crystal & symmetry & theory & result \\
\hline
CaAl2Te4 & I422 & PET-OMAD-S (machine-learned potential) & Hill shear modulus 15.75 GPa; Hill-averaged Young's modulus 39.94 GPa; second-order elastic constant C11 36.51 GPa; second-order elastic constant C12 25.01 GPa; second-order elastic constant C13 15.51 GPa; second-order elastic constant C33 80.95 GPa \\
monoclinic NbTaCu2O6 & C2/m & PBEsol & Hill shear modulus 23.89 GPa; Hill-averaged Young's modulus 62.12 GPa; Γ-point frequency of the computational cell's topmost phonon branch 894.6 1/cm; energy of mixing ΔE_mix (reference states: CuNbO3 and CuTaO3, both in space group C2/m) 2.618 meV atom⁻¹; isotropic Poisson ratio (VRH) 0.300; longitudinal acoustic velocity (polycrystalline average) 3.745 km/s \\
cubic AlZnAuSc & F-43m & PET-OMAD-S (machine-learned potential) & Hill shear modulus 28.22 GPa; Hill-averaged Young's modulus 77.64 GPa; second-order elastic constant C11 119.6 GPa; second-order elastic constant C12 96.07 GPa; second-order elastic constant C44 50.02 GPa; isotropic Poisson ratio (VRH) 0.376 \\
trigonal Pt3Cu2 & P-3m1 & MACE-MPA-0 (machine-learned potential) & Hill shear modulus 19.68 GPa; Hill-averaged Young's modulus 56.68 GPa; second-order elastic constant C11 196.8 GPa; second-order elastic constant C12 173.5 GPa; second-order elastic constant C13 99.12 GPa; second-order elastic constant C33 273.3 GPa \\
hexagonal Ru5W & P-62m & PET-OMAD-S (machine-learned potential) & Hill shear modulus 156.9 GPa; Hill-averaged Young's modulus 404.6 GPa; second-order elastic constant C11 524.9 GPa; second-order elastic constant C12 215.8 GPa; second-order elastic constant C13 202.6 GPa; second-order elastic constant C33 592.0 GPa \\
trigonal Hg8S7Se & P3m1 & Stillinger-Weber (force field) & Hill shear modulus 23.43 GPa; Hill-averaged Young's modulus 62.87 GPa; second-order elastic constant C11 99.31 GPa; second-order elastic constant C12 52.15 GPa; second-order elastic constant C13 47.16 GPa; second-order elastic constant C33 103.9 GPa \\
orthorhombic Li2SiSSe2 & Imm2 & PET-OMat-S (machine-learned potential) & Hill shear modulus 12.30 GPa; Hill-averaged Young's modulus 32.97 GPa; isotropic Poisson ratio (VRH) 0.341; longitudinal acoustic velocity (polycrystalline average) 4.151 km/s; transverse elastic wave velocity in the polycrystal 2.041 km/s; Debye temperature from elastic constants 244.4 K \\
trigonal HgCdBeS3 & P3m1 & PET-OMat-S (machine-learned potential) & Hill shear modulus 17.97 GPa; Hill-averaged Young's modulus 48.86 GPa; second-order elastic constant C11 71.34 GPa; second-order elastic constant C12 46.35 GPa; second-order elastic constant C13 43.06 GPa; second-order elastic constant C33 128.9 GPa \\
trigonal TaSi2C3 & P3m1 & PET-OMAD-S (machine-learned potential) & Hill shear modulus 91.04 GPa; Hill-averaged Young's modulus 237.9 GPa; second-order elastic constant C11 379.1 GPa; second-order elastic constant C12 97.04 GPa; second-order elastic constant C13 118.8 GPa; second-order elastic constant C33 419.6 GPa \\
ZrTi2CuO & I4/mcm & SevenNet-l3i5 (machine-learned potential) & Hill shear modulus 44.19 GPa; Hill-averaged Young's modulus 120.6 GPa; second-order elastic constant C11 233.1 GPa; second-order elastic constant C12 107.9 GPa; second-order elastic constant C13 111.7 GPa; second-order elastic constant C33 206.2 GPa \\
trigonal PbV2O6 (lead metavanadate) & P-31m & SevenNet-l3i5 (machine-learned potential) & Hill shear modulus 33.59 GPa; Hill-averaged Young's modulus 89.33 GPa; second-order elastic constant C11 180.9 GPa; second-order elastic constant C12 98.75 GPa; second-order elastic constant C13 50.96 GPa; second-order elastic constant C33 93.42 GPa \\
rhombohedral In3Al2P2Bi3 & R3m & MACE-MPA-0 (machine-learned potential) & Hill shear modulus 12.00 GPa; Hill-averaged Young's modulus 33.08 GPa; second-order elastic constant C11 60.87 GPa; second-order elastic constant C12 35.22 GPa; second-order elastic constant C13 36.29 GPa; second-order elastic constant C33 69.92 GPa \\
cubic W2VNb & Fm-3m & PET-OMAD-S (machine-learned potential) & Hill shear modulus 61.05 GPa; Hill-averaged Young's modulus 167.9 GPa; second-order elastic constant C11 321.9 GPa; second-order elastic constant C12 176.5 GPa; second-order elastic constant C44 54.31 GPa; isotropic Poisson ratio (VRH) 0.376 \\
Ga2Al2Te3S3 & Cm & MACE-MPA-0+D3(BJ) (machine-learned potential) & Hill shear modulus 17.37 GPa; Hill-averaged Young's modulus 44.37 GPa; Γ-point frequency of the computational cell's topmost phonon branch 349.1 1/cm; energy of mixing ΔE_mix (reference states: GaAlS3 and GaAlTe3, both in space group Cmc21) 44.92 meV atom⁻¹; isotropic Poisson ratio (VRH) 0.277 \\
rhombohedral Cd3MgSTe3 & R3m & PET-OMat-S (machine-learned potential) & Hill shear modulus 13.49 GPa; Hill-averaged Young's modulus 36.11 GPa; second-order elastic constant C11 58.33 GPa; second-order elastic constant C12 27.84 GPa; second-order elastic constant C13 24.14 GPa; second-order elastic constant C33 66.32 GPa \\
monoclinic CuAg3La2 & Cm & PET-OMat-S (machine-learned potential) & Hill shear modulus 14.25 GPa; Hill-averaged Young's modulus 39.53 GPa; isotropic Poisson ratio (VRH) 0.387; longitudinal acoustic velocity (polycrystalline average) 3.149 km/s; transverse elastic wave velocity in the polycrystal 1.350 km/s; Debye temperature from elastic constants 158.5 K \\
Mo6IrPt & Pm-3 & PET-OMAD-S (machine-learned potential) & Hill shear modulus 96.61 GPa; Hill-averaged Young's modulus 259.4 GPa; Γ-point frequency of the computational cell's topmost phonon branch 255.2 1/cm; energy of mixing ΔE_mix (reference states: Mo3Ir and Mo3Pt, both in space group Pm-3n) 3.679 meV atom⁻¹; isotropic Poisson ratio (VRH) 0.342; longitudinal acoustic velocity (polycrystalline average) 5.523 km/s \\
cubic KRbS & F-43m & PET-MAD-S 1.6 (machine-learned potential) & Hill shear modulus 8.06 GPa; Hill-averaged Young's modulus 21.17 GPa; second-order elastic constant C11 32.97 GPa; second-order elastic constant C12 11.75 GPa; second-order elastic constant C44 6.70 GPa; isotropic Poisson ratio (VRH) 0.313 \\
Mg3ZrCu4 & Im-3m & PET-OMat-S (machine-learned potential) & Hill shear modulus 25.47 GPa; Hill-averaged Young's modulus 68.80 GPa; second-order elastic constant C11 96.34 GPa; second-order elastic constant C12 67.15 GPa; second-order elastic constant C44 36.97 GPa; isotropic Poisson ratio (VRH) 0.351 \\
tetragonal Sn2HgBeAs4 & I-4 & PET-OMat-S+D3(BJ) (machine-learned potential) & Hill shear modulus 27.75 GPa; Hill-averaged Young's modulus 72.20 GPa; second-order elastic constant C11 82.73 GPa; second-order elastic constant C12 50.70 GPa; second-order elastic constant C13 47.46 GPa; second-order elastic constant C33 87.69 GPa \\
SrZn2Pd3 & P6/mmm & SevenNet-l3i5 (machine-learned potential) & Hill shear modulus 36.08 GPa; Hill-averaged Young's modulus 96.12 GPa; second-order elastic constant C11 132.1 GPa; second-order elastic constant C12 61.45 GPa; second-order elastic constant C13 78.48 GPa; second-order elastic constant C33 173.4 GPa \\
tetragonal Ca2SrNAs & P4/mmm & PET-MAD-S 1.6+D3(BJ) (machine-learned potential) & Hill shear modulus 49.28 GPa; Hill-averaged Young's modulus 116.9 GPa; second-order elastic constant C11 147.1 GPa; second-order elastic constant C12 27.62 GPa; second-order elastic constant C13 18.44 GPa; second-order elastic constant C33 136.8 GPa \\
rhombohedral YMg2SbO6 & R-3 & SevenNet-l3i5 (machine-learned potential) & Hill shear modulus 73.41 GPa; Hill-averaged Young's modulus 186.3 GPa; second-order elastic constant C11 261.2 GPa; second-order elastic constant C12 90.44 GPa; second-order elastic constant C13 76.93 GPa; second-order elastic constant C33 208.8 GPa \\
SnPb5Te6 & P-31m & PET-OMat-S (machine-learned potential) & Hill shear modulus 17.39 GPa; Hill-averaged Young's modulus 44.90 GPa; Γ-point frequency of the computational cell's topmost phonon branch 106.3 1/cm; energy of mixing ΔE_mix (reference states: PbTe and SnTe, both in space group P63/mmc) 1.528 meV atom⁻¹; isotropic Poisson ratio (VRH) 0.291; longitudinal acoustic velocity (polycrystalline average) 2.812 km/s \\
tetragonal Ag4Mg2EuSr5 & I4/mmm & SevenNet-l3i5 (machine-learned potential) & Hill shear modulus 12.19 GPa; Hill-averaged Young's modulus 31.28 GPa; second-order elastic constant C11 40.71 GPa; second-order elastic constant C12 14.31 GPa; second-order elastic constant C13 17.41 GPa; second-order elastic constant C33 36.84 GPa \\
ScY2AlN4 & R-3m & PBEsol & Hill shear modulus 115.4 GPa; Hill-averaged Young's modulus 288.5 GPa; second-order elastic constant C11 348.0 GPa; second-order elastic constant C12 127.3 GPa; second-order elastic constant C13 96.39 GPa \\
tetragonal AgCo2Hf & P4/mmm & PET-OMat-S (machine-learned potential) & Hill shear modulus 76.86 GPa; Hill-averaged Young's modulus 198.5 GPa; second-order elastic constant C11 231.6 GPa; second-order elastic constant C12 100.8 GPa; second-order elastic constant C13 134.2 GPa; second-order elastic constant C33 229.9 GPa \\
rhombohedral AlScY2S6 & R3 & MACE-MPA-0+D3(BJ) (machine-learned potential) & Hill shear modulus 29.64 GPa; Hill-averaged Young's modulus 79.23 GPa; second-order elastic constant C11 132.2 GPa; second-order elastic constant C12 79.42 GPa; second-order elastic constant C13 57.97 GPa; second-order elastic constant C33 93.42 GPa \\
orthorhombic ZnBeS2 & Pmn21 & PET-OMAD-S (machine-learned potential) & Hill shear modulus 45.88 GPa; Hill-averaged Young's modulus 116.2 GPa; isotropic Poisson ratio (VRH) 0.267; longitudinal acoustic velocity (polycrystalline average) 6.436 km/s; transverse elastic wave velocity in the polycrystal 3.631 km/s; Debye temperature from elastic constants 472.1 K \\
orthorhombic PtNb2Si2 & Immm & MACE-MPA-0 (machine-learned potential) & Hill shear modulus 98.84 GPa; Hill-averaged Young's modulus 262.1 GPa; isotropic Poisson ratio (VRH) 0.326; longitudinal acoustic velocity (polycrystalline average) 6.328 km/s; transverse elastic wave velocity in the polycrystal 3.216 km/s; Debye temperature from elastic constants 433.3 K \\
rhombohedral Pb3GeO8 & R-3 & PET-OMat-S (machine-learned potential) & Hill shear modulus 62.63 GPa; Hill-averaged Young's modulus 163.5 GPa; second-order elastic constant C11 240.7 GPa; second-order elastic constant C12 109.0 GPa; second-order elastic constant C13 74.43 GPa; second-order elastic constant C33 261.1 GPa \\
triclinic TlAgNa2Br5Cl & P1 & PET-OMat-S (machine-learned potential) & Hill shear modulus 4.35 GPa; Hill-averaged Young's modulus 12.10 GPa; Γ-point frequency of the computational cell's topmost phonon branch 171.5 1/cm; energy of mixing ΔE_mix (reference states: Na2AgTlCl6 and Na2AgTlBr6, both in space group R3) 1.675 meV atom⁻¹; isotropic Poisson ratio (VRH) 0.393; longitudinal acoustic velocity (polycrystalline average) 2.371 km/s \\